First-principles data

Q: What does HSE06+D3(BJ) give for Ga5AlAs6 (R3)?
A: The computed widest gap in the density of states around EF is 1.298 eV and the computed ε(lowest unoccupied) − ε(highest occupied) is 1.298 eV.

Q: What does PET-OMat-S (machine-learned potential) give for neutral Li_{i} in ordered CdS0.2Se0.8 (Imm2) (30-atom host supercell, chemical potentials taken from the elemental phases)?
A: The energy of formation is -0.9 eV.

Task: estimate the LDA result for a sheet of WSSe (remark: doubtful).
Answer: ionization potential 5.4 eV

Q: What does SevenNet-0 (machine-learned potential) give for Cd5AgIn2 (I4/mmm)?
A: The atomic volume is 23 A^3/atom.